Relaxed structures from a DFT study of these cases:
- a Si vacancy with added 2 H near the interface of HfO2/SiO2 on Si(001)
- a Si vacancy near the interface of HfO2/SiO2 on Si(001)

They can include metastable forms and reference structures, such as a clean host or a free molecule. Learned potentials proposed many of the starting structures, and made any amorphous part.

A periodic cell (H6Hf33O130Si121, charge -2, net moment 1 μB), relaxed in r2SCAN:
290
Lattice="10.8885 0 0 0 10.8885 0 1.0762 -0.3654 37.9438" pbc="T T T"
O 2.858 2.728 0.097
O 8.324 8.107 0.154
Si 9.466 9.264 0.249
Si 4.037 3.853 0.271
Si 1.602 1.73 0.405
Si 2.01 7.047 0.365
Si 4.11 9.381 0.406
Si 7.207 6.969 0.485
Si 7.518 1.795 0.556
Si 9.188 3.572 0.592
Si 0.248 8.145 1.526
Si 2.835 0.048 1.598
Si 5.68 2.78 1.627
Si 8.489 0.015 1.699
Si 3.034 5.46 1.706
Si 5.64 8.191 1.732
Si 0.111 2.761 1.839
Si 8.316 5.382 1.78
Si 4.283 1.379 2.957
Si 9.792 6.79 2.984
Si 1.536 9.527 2.985
Si 7.041 9.569 3.036
Si 6.929 4.098 3.138
Si 1.568 4.155 3.062
Si 4.348 6.799 3.119
Si 9.791 1.29 3.179
Si 5.636 0.028 4.369
Si 2.944 2.737 4.361
Si 8.35 2.701 4.42
Si 0.22 5.488 4.432
Si 2.917 8.186 4.376
Si 8.411 8.161 4.357
Si 5.65 5.458 4.519
Si 0.265 10.832 4.48
Si 4.289 9.546 5.749
Si 1.622 1.369 5.767
Si 6.989 1.358 5.774
Si 4.258 4.078 5.799
Si 9.728 4.087 5.759
Si 1.576 6.84 5.781
Si 7.061 6.829 5.788
Si 9.745 9.49 5.786
Si 8.372 -0.013 7.106
Si 0.231 2.731 7.096
Si 5.645 2.723 7.135
Si 2.917 5.47 7.141
Si 5.658 8.178 7.113
Si 2.958 0.019 7.154
Si 8.39 5.446 7.158
Si 0.213 8.155 7.165
Si 9.761 1.35 8.441
Si 4.31 1.385 8.526
Si 1.563 4.1 8.485
Si 6.995 4.085 8.5
Si 4.312 6.804 8.499
Si 9.747 6.801 8.539
Si 1.583 9.524 8.504
Si 7.028 9.52 8.481
Si 5.692 -0.007 9.836
Si 11.076 -0.022 9.841
Si 8.396 2.697 9.793
Si 2.971 2.81 9.851
Si 5.604 5.398 9.889
Si 11.107 5.44 9.889
Si 2.962 8.178 9.871
Si 8.36 8.163 9.885
Si 1.596 1.373 11.082
Si 7.1 1.304 11.175
Si 9.692 4.067 11.191
Si 1.581 6.828 11.238
Si 6.968 6.79 11.218
Si 4.347 9.554 11.222
Si 4.349 4.026 11.331
Si 9.703 9.534 11.276
H 6.228 2.26 11.891
Si 11.087 2.658 12.432
Si 3.021 0.147 12.467
Si 8.331 5.439 12.571
Si 2.984 5.489 12.566
Si 5.684 8.178 12.634
Si 11.103 8.179 12.609
Si 8.324 -0.026 12.701
H 6.152 3.161 13.633
Si 1.576 4.024 13.715
Si 1.684 9.623 13.739
Si 9.795 1.336 13.925
Si 4.401 1.432 13.863
Si 9.72 6.788 13.941
Si 4.243 6.898 14.033
Si 7.105 4.194 14.163
Si 6.975 9.515 14.161
Si 2.672 2.444 15.042
Si 10.997 5.182 15.073
Si 0.571 0.192 15.17
Si 8.813 2.998 15.24
Si 3.287 8.764 15.21
Si 5.032 10.453 15.202
Si 5.868 5.824 15.342
Si 8.236 7.886 15.455
O 1.523 1.426 15.659
O 9.971 4.059 15.768
O 7.003 6.891 15.844
H 0.896 5.86 16.132
O 3.082 3.304 16.39
H 5.342 -0.089 16.626
O 8.257 2.179 16.557
O 11.206 10.243 16.577
O 5.104 5.448 16.743
O 2.495 8.635 16.694
O 8.945 8.12 16.945
Si 1.298 9.356 17.53
Si 2.613 3.366 17.924
O 6.506 3.576 17.875
Si 7.882 2.734 18.019
O 10.051 5.921 17.989
O 1.093 3.973 18.092
Si 5.319 4.651 18.111
Si 9.805 7.514 18.178
O 11.241 8.253 18.256
O 2.701 1.891 18.57
O 9.234 3.488 18.558
O 3.844 4.189 18.635
Si 10.526 4.503 18.632
O 1.977 10.25 18.71
O 7.438 1.54 18.998
O 5.943 5.564 19.307
Si 2.087 0.758 19.515
O 9.012 7.733 19.623
O 0.589 1.29 19.894
O 6.681 10.079 19.98
O 10.747 4.769 20.215
Si 7.547 0.553 20.25
O 9.145 0.262 20.419
Si 6.382 5.18 20.811
O 2.943 0.591 20.88
Si 10.403 1.04 21.042
O 7.829 4.538 21.105
Si 9.201 7.986 21.211
Hf 6.003 8.798 21.291
O 5.286 4.146 21.453
O 6.371 6.654 21.519
O 10.362 8.955 21.591
O 7.109 1.199 21.658
O 3.258 5.756 21.675
Hf 9.733 4.472 21.803
O 10.037 2.421 21.893
O 4.149 8.233 21.887
O 7.855 8.559 22.04
O 9.332 6.582 22.083
O 2.842 3.148 22.177
Si 3.89 4.362 22.201
O 1.55 7.696 22.151
O 11.042 0.283 22.331
Si 3.015 7.186 22.371
O 5.42 10.259 22.567
Hf 3.151 1.04 22.79
O 11.289 4.814 23.146
Hf 0.693 9.239 23.117
Hf 7.58 6.629 23.321
O 2.585 9.957 23.281
Hf 6.594 0.842 23.534
O 4.925 1.957 23.56
O 1.582 1.814 23.738
O 6.463 5.006 23.827
Hf 10.431 1.544 23.944
O 3.843 4.591 23.863
O 8.41 1.99 24.008
O 8.854 4.87 23.956
O 3.343 7.205 24.046
O 5.88 7.611 24.043
Hf 4.44 9.195 24.115
Hf 1.842 3.825 24.175
Hf 10.424 6.038 24.723
O 11.457 7.835 24.655
O 10.631 10.607 24.73
O 8.721 7.459 24.78
O 6.209 10.143 24.897
O 3.714 0.342 25.042
Hf 7.497 3.608 25.008
Hf 5.037 5.93 24.988
O 10.989 3.075 25.256
O 6.577 1.675 25.543
O 1.372 5.487 25.463
Hf 4.525 2.206 25.684
O 2.698 3.022 25.915
O 5.584 4.022 25.949
Hf 2.148 7.324 26.006
O 3.71 8.772 26.023
O 6.691 6.286 26.326
O 3.751 6.03 26.51
O 8.59 9.783 26.519
O 9.787 6.006 26.602
Hf 6.787 -0.234 26.757
Hf 8.289 7.603 26.772
Hf 10.51 10.425 26.78
O 1.448 0.781 26.852
O 7.992 3.767 26.902
O 1.272 9.126 26.862
Hf 3.024 10.485 26.886
O 9.919 1.458 27.034
Hf 0.932 2.719 27.15
O 4.704 0.902 27.344
O 6.501 8.813 27.558
Hf 6.5 4.923 27.885
O 9.967 7.959 28.01
O 1.932 6.91 28.067
O 7.265 1.14 28.193
O 10.381 3.922 28.198
O 2.223 3.805 28.322
Hf 8.867 2.503 28.367
O 4.882 3.712 28.487
Hf 3.377 5.477 28.492
O 8.018 6.178 28.544
Hf 9.95 5.865 28.734
O 5.217 6.407 28.846
O 2.761 9.726 28.86
O 10.611 10.342 28.87
Hf 0.828 8.521 28.967
Hf 5.583 1.892 29.175
O 0.916 1.875 29.348
O 7.288 3.478 29.393
Hf 5.759 8.338 29.38
O 5.401 10.492 29.65
O 3.716 1.513 29.88
O 11.055 6.947 30.105
Hf 2.35 2.98 30.192
O 9.27 1.889 30.267
O 2.889 5.128 30.38
O 7.373 8.209 30.365
Hf 3.596 10.37 30.508
Hf 10.89 0.498 30.576
O 9.527 4.668 30.735
O 4.396 8.48 30.884
O 0.914 9.368 30.88
O 5.841 2.508 31.224
Hf 7.915 3.249 31.38
O 1.937 0.861 31.596
O 1.046 3.69 31.649
Si 7.702 8.409 31.933
Si 10.566 4.505 31.953
O 3.495 3.387 32.061
O 7.063 4.935 32.064
Hf 11.157 7.873 32.13
O 9.164 7.849 32.194
O 9.871 0.1 32.268
O 2.384 7.217 32.251
O 7.453 9.957 32.303
Si 4.825 2.603 32.501
Hf 2.502 5.188 32.454
O 7.796 1.712 32.614
O 11.226 5.818 32.612
O 3.2 9.841 32.692
O 6.494 7.596 32.753
Si 8.398 0.254 32.913
O 4.251 1.118 32.867
O 4.718 5.949 32.935
Hf 4.045 7.957 32.949
Si 2.737 0.479 32.983
O 9.751 3.595 33.058
Si 6.367 5.941 33.086
O 5.435 3.315 33.835
O 11.183 8.725 33.918
O 1.914 0.78 34.303
O 2.433 5.205 34.413
O 8.251 0.071 34.534
O 7.178 5.835 34.496
Si 9.973 3.441 34.722
O 3.405 7.623 34.804
O 11.5 2.883 35.051
O 8.774 2.513 35.239
O 9.246 7.467 35.22
O 3.476 2.541 35.302
O 9.629 4.917 35.269
Si 1.947 1.956 35.435
Si 5.104 2.8 35.367
Si 2.433 6.458 35.437
Si 10.742 8.142 35.352
O 6.188 1.569 35.507
Si 8.475 6.062 35.468
Si 7.801 1.243 35.555
O 11.81 6.98 35.705
O 5.432 3.811 36.6
O 10.801 9.224 36.587
O 1.859 1.264 36.893
O 2.86 5.892 36.895
O 8.156 0.779 37.046
O 7.854 5.996 36.962
H 5.835 9.584 37.135
H 10.742 3.622 37.199
O 4.107 7.879 37.857

A periodic cell (H6Hf33O130Si121, charge -2, net moment 1 μB), relaxed in r2SCAN:
290
Lattice="10.8885 0 0 0 10.8885 0 1.0762 -0.3654 37.9438" pbc="T T T"
O 2.866 2.73 0.099
O 8.332 8.108 0.155
Si 9.474 9.267 0.249
Si 4.045 3.855 0.271
Si 1.609 1.733 0.408
Si 2.019 7.051 0.366
Si 4.12 9.384 0.409
Si 7.215 6.972 0.486
Si 7.525 1.797 0.558
Si 9.196 3.574 0.594
Si 0.257 8.149 1.527
Si 2.844 0.051 1.601
Si 5.687 2.782 1.629
Si 8.499 0.018 1.701
Si 3.042 5.463 1.707
Si 5.65 8.194 1.734
Si 0.12 2.765 1.842
Si 8.325 5.385 1.782
Si 4.291 1.383 2.961
Si 9.802 6.794 2.986
Si 1.546 9.53 2.988
Si 7.052 9.572 3.039
Si 6.939 4.099 3.139
Si 1.578 4.158 3.065
Si 4.357 6.802 3.121
Si 9.801 1.292 3.182
Si 5.648 0.033 4.373
Si 2.951 2.74 4.366
Si 8.362 2.706 4.423
Si 0.231 5.493 4.435
Si 2.928 8.19 4.379
Si 8.422 8.165 4.36
Si 5.66 5.457 4.519
Si 0.276 10.837 4.482
Si 1.627 1.375 5.776
Si 7.003 1.365 5.779
Si 4.268 4.08 5.803
Si 9.741 4.092 5.763
Si 1.588 6.845 5.785
Si 7.073 6.826 5.784
Si 9.757 9.495 5.788
Si 4.3 9.552 5.752
Si 8.39 -0.004 7.11
Si 0.24 2.739 7.111
Si 5.657 2.728 7.141
Si 2.927 5.47 7.144
Si 5.671 8.177 7.105
Si 2.968 0.028 7.16
Si 8.402 5.449 7.16
Si 0.224 8.159 7.168
Si 4.323 1.391 8.533
Si 9.763 1.366 8.462
Si 1.583 4.102 8.501
Si 7.006 4.092 8.507
Si 4.324 6.809 8.495
Si 9.761 6.802 8.542
Si 1.59 9.532 8.506
Si 7.05 9.51 8.465
Si 5.713 -0.024 9.811
Si 11.095 -0.004 9.85
Si 8.39 2.71 9.823
Si 3.019 2.84 9.876
Si 5.632 5.428 9.889
Si 11.114 5.438 9.896
Si 2.966 8.175 9.866
Si 8.381 8.173 9.886
Si 1.62 1.404 11.087
Si 7.084 1.286 11.176
Si 9.688 4.089 11.214
Si 1.586 6.832 11.241
Si 7.008 6.797 11.226
Si 4.384 9.528 11.201
Si 9.716 9.552 11.277
Si 4.415 4.067 11.359
H 6.156 2.2 11.879
Si 3.039 0.11 12.422
Si 11.078 2.652 12.44
Si 8.311 5.429 12.618
Si 2.996 5.5 12.57
Si 5.687 8.157 12.64
Si 11.118 8.2 12.607
Si 8.326 -0.02 12.708
H 5.392 2.144 13.692
Si 1.554 4.048 13.705
Si 1.702 9.638 13.753
Si 9.758 1.367 13.944
Si 6.919 4.061 13.931
Si 9.728 6.815 13.925
Si 4.268 1.228 14.091
Si 4.27 6.861 14.055
Si 6.992 9.484 14.161
Si 2.6 2.51 15.095
Si 8.677 3.081 15.149
Si 10.952 5.19 15.065
Si 0.54 0.207 15.162
Si 3.268 8.698 15.225
Si 5.941 5.726 15.284
Si 5.071 10.294 15.335
Si 8.24 7.858 15.458
O 1.49 1.443 15.667
O 9.883 4.091 15.714
O 7.021 6.845 15.828
H 0.86 5.827 16.143
O 3.034 3.356 16.424
O 8.124 2.284 16.489
O 11.194 10.235 16.558
O 5.181 5.336 16.699
O 2.453 8.584 16.694
H 5.369 10.64 16.757
O 8.922 8.13 16.955
Si 1.278 9.351 17.522
Si 7.854 2.719 18.007
Si 2.582 3.412 17.964
O 10.021 5.936 18
O 6.438 3.5 18.067
O 1.056 3.992 18.107
Si 5.308 4.651 18.13
Si 9.779 7.528 18.191
O 11.211 8.277 18.277
O 9.209 3.484 18.529
O 2.687 1.933 18.598
O 3.805 4.259 18.649
Si 10.483 4.511 18.636
O 1.989 10.272 18.663
O 7.537 1.433 18.919
O 5.923 5.614 19.298
Si 2.073 0.764 19.502
O 8.991 7.745 19.638
O 11.449 1.26 19.874
O 6.676 10.055 19.971
Si 7.55 0.527 20.232
O 10.705 4.767 20.218
O 9.134 0.218 20.485
Si 6.371 5.188 20.793
O 2.922 0.581 20.869
Si 10.4 1.02 21.049
O 7.815 4.535 21.087
Si 9.187 7.985 21.227
Hf 5.996 8.783 21.286
O 5.273 4.151 21.431
O 6.366 6.649 21.526
O 7.067 1.216 21.609
O 10.35 8.947 21.616
O 3.242 5.752 21.674
Hf 9.707 4.46 21.811
O 10.037 2.409 21.89
O 4.143 8.225 21.891
O 9.316 6.575 22.088
O 7.842 8.558 22.055
O 2.834 3.143 22.164
Si 3.881 4.357 22.189
O 1.543 7.693 22.154
O 11.072 0.282 22.332
Si 3.007 7.181 22.374
O 5.415 10.253 22.555
Hf 3.137 1.034 22.777
O 11.277 4.807 23.145
Hf 0.692 9.235 23.126
Hf 7.569 6.625 23.329
O 2.587 9.952 23.281
Hf 6.585 0.846 23.499
O 4.911 1.948 23.545
O 1.583 1.815 23.743
O 6.454 4.997 23.825
Hf 10.431 1.542 23.943
O 3.839 4.581 23.853
O 8.405 1.985 23.987
O 8.845 4.864 23.958
O 3.337 7.197 24.048
O 5.871 7.604 24.051
Hf 4.439 9.193 24.113
Hf 1.837 3.825 24.171
Hf 10.419 6.034 24.721
O 11.452 7.832 24.661
O 10.628 10.606 24.729
O 8.718 7.455 24.782
O 6.212 10.147 24.877
O 3.712 0.336 25.042
Hf 7.489 3.599 25.006
Hf 5.029 5.92 24.987
O 10.984 3.071 25.256
O 6.57 1.673 25.522
O 1.368 5.483 25.46
Hf 4.518 2.2 25.674
O 2.695 3.022 25.912
O 5.578 4.015 25.95
Hf 2.146 7.32 26.007
O 3.707 8.768 26.021
O 6.688 6.28 26.323
O 3.746 6.023 26.51
O 8.59 9.779 26.515
O 9.784 6.002 26.602
Hf 6.788 -0.233 26.739
Hf 8.287 7.599 26.772
Hf 10.509 10.421 26.781
O 1.447 0.778 26.852
O 7.988 3.761 26.899
O 1.272 9.125 26.863
Hf 3.023 10.481 26.886
O 9.918 1.454 27.032
Hf 0.931 2.717 27.149
O 4.702 0.905 27.339
O 6.496 8.817 27.551
Hf 6.499 4.921 27.885
O 9.966 7.957 28.008
O 1.931 6.907 28.067
O 7.261 1.14 28.179
O 10.379 3.919 28.197
O 2.221 3.804 28.322
Hf 8.866 2.499 28.365
O 4.88 3.714 28.492
Hf 3.378 5.475 28.494
O 8.017 6.175 28.544
Hf 9.949 5.862 28.733
O 5.216 6.41 28.843
O 2.762 9.723 28.86
O 10.61 10.339 28.87
Hf 0.827 8.518 28.967
Hf 5.582 1.889 29.171
O 0.915 1.874 29.349
O 7.287 3.474 29.392
Hf 5.759 8.342 29.376
O 5.401 10.496 29.65
O 3.714 1.512 29.878
O 11.054 6.945 30.105
Hf 2.349 2.978 30.192
O 9.266 1.884 30.264
O 2.887 5.127 30.381
O 7.373 8.214 30.361
Hf 3.595 10.37 30.509
Hf 10.89 0.496 30.575
O 9.529 4.664 30.736
O 4.399 8.482 30.883
O 0.914 9.366 30.879
O 5.842 2.505 31.223
Hf 7.915 3.246 31.379
O 1.938 0.86 31.596
O 1.047 3.687 31.652
Si 7.704 8.409 31.929
Si 10.567 4.503 31.953
O 3.498 3.386 32.061
O 7.065 4.933 32.065
Hf 11.158 7.871 32.129
O 9.165 7.848 32.19
O 9.873 0.099 32.269
O 2.386 7.215 32.25
O 7.455 9.957 32.305
Si 4.827 2.6 32.5
Hf 2.503 5.186 32.456
O 7.798 1.711 32.616
O 11.228 5.816 32.612
O 6.497 7.594 32.749
O 3.2 9.839 32.692
Si 8.4 0.253 32.914
O 4.252 1.116 32.867
O 4.721 5.948 32.936
Hf 4.048 7.955 32.947
Si 2.738 0.477 32.984
O 9.753 3.594 33.06
Si 6.371 5.94 33.086
O 5.438 3.312 33.834
O 11.185 8.724 33.917
O 1.917 0.78 34.304
O 2.436 5.206 34.415
O 8.254 0.071 34.536
O 7.182 5.837 34.496
Si 9.976 3.441 34.723
O 3.408 7.624 34.803
O 11.503 2.883 35.054
O 8.778 2.513 35.242
O 9.25 7.468 35.221
O 3.48 2.541 35.304
O 9.632 4.917 35.27
Si 1.951 1.956 35.437
Si 5.108 2.799 35.368
Si 2.438 6.46 35.438
Si 10.746 8.143 35.353
O 6.192 1.569 35.509
Si 8.479 6.063 35.469
Si 7.806 1.243 35.557
O 11.814 6.981 35.707
O 5.438 3.812 36.6
O 10.806 9.226 36.587
O 1.865 1.265 36.896
O 2.866 5.896 36.897
O 8.161 0.78 37.048
O 7.859 5.998 36.964
H 5.845 9.587 37.138
H 10.751 3.624 37.202
O 4.118 7.882 37.858

A periodic cell (H6Hf33O130Si121, charge +2), relaxed in r2SCAN:
290
Lattice="10.8885 0 0 0 10.8885 0 1.0762 -0.3654 37.9438" pbc="T T T"
O 2.853 2.75 0.168
Si 4.036 3.869 0.229
O 8.323 8.131 0.223
Si 9.468 9.281 0.205
Si 2.014 7.052 0.31
Si 1.589 1.746 0.373
Si 7.208 6.976 0.448
Si 4.116 9.404 0.362
Si 7.523 1.815 0.501
Si 9.2 3.601 0.547
Si 0.255 8.157 1.519
Si 2.838 0.063 1.586
Si 5.687 2.794 1.624
Si 8.487 0.042 1.684
Si 3.036 5.474 1.697
Si 5.64 8.211 1.712
Si 0.099 2.781 1.832
Si 8.326 5.391 1.772
Si 4.282 1.393 2.932
Si 1.571 4.168 3.027
Si 9.796 6.808 2.958
Si 1.537 9.544 2.962
Si 7.043 9.588 3
Si 6.934 4.117 3.122
Si 4.348 6.819 3.086
Si 9.782 1.311 3.16
Si 8.414 8.186 4.346
Si 5.639 0.043 4.36
Si 2.938 2.747 4.357
Si 8.353 2.725 4.426
Si 0.227 5.5 4.418
Si 2.916 8.198 4.366
Si 0.254 -0.042 4.466
Si 5.65 5.48 4.508
Si 9.747 4.107 5.742
Si 4.291 9.551 5.722
Si 1.6 1.381 5.751
Si 6.991 1.373 5.757
Si 4.26 4.093 5.771
Si 1.579 6.852 5.765
Si 7.064 6.856 5.763
Si 9.742 9.511 5.777
Si 2.934 0.007 7.124
Si 8.37 0.011 7.113
Si 0.216 2.738 7.119
Si 5.644 2.741 7.121
Si 2.922 5.475 7.13
Si 8.417 5.484 7.13
Si 5.666 8.204 7.119
Si 0.211 8.17 7.158
Si 7.03 4.12 8.432
Si 4.294 1.361 8.454
Si 9.719 1.38 8.476
Si 1.569 4.114 8.478
Si 4.31 6.817 8.477
Si 9.753 6.827 8.537
Si 1.569 9.534 8.5
Si 7.026 9.558 8.488
Si 5.667 0.046 9.842
Si 2.971 2.756 9.807
Si 8.33 2.751 9.837
Si 5.686 5.444 9.836
Si 11.055 -0.004 9.853
Si 11.115 5.446 9.889
Si 2.96 8.177 9.866
Si 8.362 8.198 9.889
Si 1.592 1.374 11.09
Si 6.818 1.565 11.206
Si 4.515 3.911 11.167
Si 9.694 4.095 11.194
Si 1.64 6.777 11.233
Si 7.001 6.818 11.227
Si 4.37 9.532 11.192
Si 9.645 9.603 11.289
Si 2.984 0.061 12.455
Si 11.072 2.658 12.459
Si 3.117 5.364 12.561
Si 8.391 5.501 12.617
Si 11.104 8.182 12.598
Si 8.167 0.125 12.695
Si 5.687 8.18 12.661
H 5.315 1.919 13.547
H 6.29 3.345 13.46
Si 1.583 4.033 13.698
Si 1.669 9.583 13.768
Si 9.757 1.337 13.924
Si 9.769 6.831 13.989
Si 4.26 6.858 14.024
Si 4.209 1.138 14.141
Si 7.175 4.269 14.201
Si 6.98 9.525 14.171
Si 2.58 2.503 15.138
Si 11.049 5.214 15.117
Si 0.522 0.161 15.194
Si 8.847 3.007 15.291
Si 3.227 8.656 15.264
Si 5.884 5.851 15.4
Si 5.046 10.235 15.395
Si 8.272 7.923 15.508
O 1.454 1.424 15.633
O 10.026 4.065 15.738
O 7.009 6.948 15.827
H 0.978 5.859 16.166
O 3.002 3.364 16.434
O 8.266 2.197 16.571
O 11.189 10.196 16.566
O 2.416 8.538 16.701
O 5.098 5.48 16.763
H 5.343 10.591 16.809
O 8.951 8.165 16.974
Si 1.274 9.336 17.577
O 6.486 3.588 17.811
Si 2.578 3.41 18.007
O 10.034 5.947 17.956
Si 7.861 2.755 18.052
O 1.065 4.019 18.124
Si 5.324 4.668 18.146
Si 9.777 7.526 18.242
O 11.21 8.273 18.318
O 9.212 3.53 18.538
O 2.679 1.915 18.575
O 3.839 4.223 18.648
O 2.017 10.28 18.646
Si 10.495 4.55 18.682
O 7.398 1.56 18.999
O 5.979 5.571 19.305
Si 2.08 0.763 19.529
O 8.96 7.731 19.642
O 0.566 1.253 19.866
O 6.652 10.092 19.974
O 10.71 4.842 20.237
Si 7.518 0.563 20.263
O 9.119 0.284 20.393
Si 6.391 5.2 20.835
O 2.939 0.577 20.87
Si 10.382 1.042 21.036
O 7.829 4.533 21.093
Si 9.181 8.007 21.239
Hf 5.988 8.825 21.321
O 5.278 4.166 21.436
O 6.385 6.681 21.514
O 10.366 8.965 21.549
O 7.084 1.214 21.661
O 3.246 5.764 21.653
Hf 9.71 4.481 21.849
O 10.037 2.438 21.863
O 4.14 8.239 21.863
O 9.309 6.602 22.094
O 1.542 7.706 22.133
O 7.849 8.602 22.063
O 2.849 3.146 22.156
Si 3.88 4.373 22.19
O 11.018 0.288 22.322
Si 3.006 7.194 22.358
O 5.369 10.3 22.576
Hf 3.151 1.041 22.792
O 11.29 4.829 23.144
Hf 0.683 9.239 23.107
Hf 7.573 6.661 23.346
O 2.57 9.964 23.279
Hf 6.573 0.858 23.547
O 4.901 1.975 23.586
O 1.582 1.819 23.72
O 3.83 4.61 23.845
O 6.464 5.024 23.812
Hf 10.427 1.546 23.945
O 8.855 4.878 23.946
O 8.404 2.002 23.995
O 3.337 7.218 24.034
O 5.867 7.634 24.036
Hf 4.423 9.205 24.124
Hf 1.838 3.835 24.169
O 11.457 7.837 24.645
Hf 10.424 6.044 24.732
O 10.624 10.611 24.72
O 8.728 7.47 24.791
O 6.209 10.154 24.889
O 3.706 0.347 25.042
Hf 7.497 3.619 25.004
Hf 5.029 5.934 24.975
O 10.991 3.081 25.246
O 6.579 1.68 25.546
O 1.372 5.487 25.465
Hf 4.536 2.214 25.716
O 2.707 3.017 25.892
O 5.58 4.022 25.922
Hf 2.146 7.327 25.997
O 3.705 8.782 26.023
O 6.692 6.279 26.312
O 3.751 6.034 26.499
O 8.593 9.778 26.517
O 9.78 5.998 26.605
Hf 6.809 -0.242 26.753
O 1.442 0.785 26.84
Hf 8.286 7.597 26.781
Hf 10.51 10.431 26.772
O 7.986 3.763 26.9
O 1.266 9.127 26.854
Hf 3.007 10.485 26.889
O 9.913 1.462 27.02
Hf 0.924 2.724 27.141
O 4.678 0.897 27.344
O 6.49 8.813 27.548
Hf 6.496 4.922 27.879
O 9.961 7.947 28.015
O 1.927 6.907 28.059
O 7.254 1.133 28.188
O 10.377 3.916 28.198
O 2.227 3.795 28.31
Hf 8.862 2.5 28.362
O 4.889 3.668 28.44
Hf 3.363 5.478 28.474
O 8.01 6.173 28.543
Hf 9.942 5.858 28.734
O 5.209 6.39 28.839
O 2.758 9.719 28.847
O 10.607 10.339 28.861
Hf 0.823 8.518 28.955
Hf 5.582 1.882 29.183
O 0.912 1.869 29.342
O 7.281 3.471 29.393
Hf 5.757 8.327 29.373
O 5.389 10.475 29.641
O 3.717 1.505 29.896
O 11.054 6.945 30.109
Hf 2.346 2.97 30.182
O 9.26 1.883 30.266
O 2.892 5.121 30.37
O 7.372 8.208 30.358
Hf 3.586 10.359 30.497
Hf 10.884 0.494 30.565
O 9.52 4.664 30.736
O 4.391 8.467 30.881
O 0.922 9.367 30.868
O 5.845 2.491 31.227
Hf 7.915 3.242 31.37
O 1.932 0.862 31.6
O 1.047 3.694 31.642
Si 10.567 4.508 31.943
Si 7.698 8.413 31.924
O 3.493 3.386 32.057
O 7.064 4.926 32.069
Hf 11.15 7.867 32.096
O 2.381 7.217 32.25
O 9.159 7.856 32.207
O 9.872 0.09 32.266
O 7.442 9.96 32.301
Hf 2.501 5.19 32.426
Si 4.819 2.598 32.489
O 7.803 1.72 32.641
O 11.221 5.818 32.614
O 6.49 7.594 32.746
O 3.206 9.842 32.694
Si 8.398 0.25 32.898
O 4.245 1.13 32.907
O 4.712 5.945 32.936
Hf 4.049 7.958 32.924
Si 2.736 0.476 32.977
O 9.76 3.593 33.06
Si 6.361 5.942 33.069
O 5.431 3.322 33.826
O 11.205 8.713 33.909
O 1.916 0.778 34.308
O 2.415 5.193 34.407
O 8.258 0.063 34.532
O 7.174 5.84 34.494
Si 9.974 3.443 34.704
O 3.41 7.623 34.81
O 11.495 2.889 35.078
O 9.255 7.47 35.249
O 3.478 2.543 35.347
O 8.787 2.517 35.27
Si 5.103 2.798 35.335
O 9.631 4.912 35.283
Si 10.758 8.133 35.323
Si 1.944 1.964 35.411
Si 8.479 6.06 35.434
Si 2.434 6.457 35.398
Si 7.802 1.247 35.519
O 6.189 1.579 35.522
O 11.824 6.992 35.753
O 5.43 3.812 36.591
O 10.795 9.232 36.574
O 1.849 1.279 36.895
O 2.872 5.881 36.878
O 8.137 0.777 37.036
O 7.861 6 36.953
H 5.836 9.61 37.097
H 10.799 3.689 37.19
O 4.109 7.896 37.87
